Task: estimate the r2SCAN result for FeSi-type PdAl.
Answer: share of sunlight that a flat surface absorbs 43 %, plasmonic quality −ε1/ε2 at 633 nm 0.21, reflectance at 633 nm 56 %, transmittance of daylight through a film 10 nm thick 35 %, contrast of the reflectance between polarisations at 633 nm 0 points and ratio of the second-greatest to the greatest of the three principal plasma energies 1

Task: estimate the r2SCAN result for MoSi2-type Au2Al (space group I4/mmm).
Answer: share of sunlight that a flat surface absorbs 32 %, plasmonic quality −ε1/ε2 at 633 nm 0.36, reflectance at 633 nm 66 % and transmittance of daylight through a film 10 nm thick 23 %

Q: What does r2SCAN+rVV10 give for Y3CdC (space group Pm-3m)?
A: The share of sunlight that a flat surface absorbs is 56 %, the plasmonic quality −ε1/ε2 at 633 nm is 0.00, the reflectance at 633 nm is 37 %, the transmittance of daylight through a film 10 nm thick is 29 %, the contrast of the reflectance between polarisations at 633 nm is 0 points and the mean ε2 of the transitions between bands from 800 to 2500 nm is 15.6.

Q: What does r2SCAN give for FrHg₂ intermetallic (space group Imma, No. 74)?
A: The share of sunlight that a flat surface absorbs is 61 %, the plasmonic quality −ε1/ε2 at 555 nm is 0.00, the reflectance at 555 nm is 17 %, the transmittance of daylight through a film 10 nm thick is 71 %, the contrast of the reflectance between polarisations at 555 nm is 7 points and the ratio of the second-greatest to the greatest of the three principal plasma energies is 0.78.

Q: What does r2SCAN give for thorium ruthenium carbide (ThRu₃C) (space group Pm3̄m, No. 221)?
A: The share of sunlight that a flat surface absorbs is 50 %, the plasmonic quality −ε1/ε2 at 633 nm is 0.00, the reflectance at 633 nm is 45 % and the transmittance of daylight through a film 10 nm thick is 27 %.

Task: estimate the r2SCAN+rVV10 result for palladium indium telluride (Pd₂InTe) (space group Fm3̄m, No. 225).
Answer: share of sunlight that a flat surface absorbs 44 %, plasmonic quality −ε1/ε2 at 532 nm 0.00, reflectance at 532 nm 50 % and transmittance of daylight through a film 10 nm thick 26 %

Task: estimate the r2SCAN result for BaSn2Bi (space group P4/mmm).
Answer: share of sunlight that a flat surface absorbs 23 %, plasmonic quality −ε1/ε2 at 800 nm 0.83, reflectance at 800 nm 78 %, transmittance of daylight through a film 10 nm thick 25 % and contrast of the reflectance between polarisations at 800 nm 1 points

Q: What does r2SCAN give for thorium telluride (ThTe₄) (space group I4/mmm, No. 139)?
A: The share of sunlight that a flat surface absorbs is 42 %, the plasmonic quality −ε1/ε2 at 633 nm is 0.09, the reflectance at 633 nm is 54 % and the transmittance of daylight through a film 10 nm thick is 47 %.

Task: estimate the r2SCAN result for oP10-chromium tetraboride.
Answer: share of sunlight that a flat surface absorbs 53 %, plasmonic quality −ε1/ε2 at 633 nm 0.00, reflectance at 633 nm 46 %, contrast of the reflectance between polarisations at 633 nm 13 points and ratio of the second-greatest to the greatest of the three principal plasma energies 0.81

Task: estimate the r2SCAN result for delta-molybdenum mononitride (space group P6₃mc, No. 186).
Answer: share of sunlight that a flat surface absorbs 39 %, transmittance of daylight through a film 200 nm thick 0.0 %, ratio of the second-greatest to the greatest of the three principal plasma energies 0.94, reflectance at 555 nm 52 %, plasmonic quality −ε1/ε2 at 555 nm 0.00 and contrast of the reflectance between polarisations at 555 nm 6 points

Task: estimate the r2SCAN result for MgNiGa₅ intermetallic (space group P4/mmm, No. 123).
Answer: share of sunlight that a flat surface absorbs 24 %, plasmonic quality −ε1/ε2 at 250 nm 1.61, reflectance at 250 nm 73 %, transmittance of daylight through a film 10 nm thick 11 %, contrast of the reflectance between polarisations at 250 nm 2 points and ratio of the second-greatest to the greatest of the three principal plasma energies 1

Q: What does r2SCAN give for Li₂PdSn intermetallic (space group Fm3̄m, No. 225)?
A: The share of sunlight that a flat surface absorbs is 27 %, the plasmonic quality −ε1/ε2 at 633 nm is 0.51, the reflectance at 633 nm is 53 %, the transmittance of daylight through a film 10 nm thick is 36 %, the contrast of the reflectance between polarisations at 633 nm is 0 points and the ratio of the second-greatest to the greatest of the three principal plasma energies is 1.